Computed values

HSE06-D3(BJ)//r2SCAN+rVV10 run on amorphous SiO2 with 4.1 F per nm², etch step (*O)3SiF + FNO(g) → (*O)2SiF2 + *ONO (FNO breaking the Si-O back bond), at the Si that starts bonded to F at 1.56, O at 1.61, O at 1.62 and O at 1.64 Å, whose 1.64 Å bond breaks, 1.45 nm² cell (remark: not checked against measurements; one patch of a glass that a learned potential made; one site of one small amorphous model; the surface is metastable, as it has a lower form) finished: reactant adsorption energy (negative if bound) = -0.22 eV, ΔE_rxn from isolated reactants to product = -1.29 eV